{"compound": "HfZrI4", "space_group": "Pmn21", "method": "HSE06 hybrid DFT", "theoretical least direct gap [eV]": 0.84}
{"compound": "ScHfTi", "space_group": "P-6m2, hexagonal", "method": "GGA-PBE", "density [g/cm³]": 7.18, "energy above competing phases [meV/atom]": 87, "cohesive energy [eV/atom]": 5.19, "states at Fermi level [per eV per atom]": 1.18}
{"compound": "HfSn(BO3)2", "space_group": "R-3, rhombohedral", "method": "r2SCAN meta-GGA", "theoretical band gap [eV]": 4.06}
{"compound": "Tb3BiO6", "space_group": "R3, rhombohedral", "method": "r2SCAN meta-GGA", "density [g/cm³]": 8.54, "energy above competing phases [meV/atom]": 71}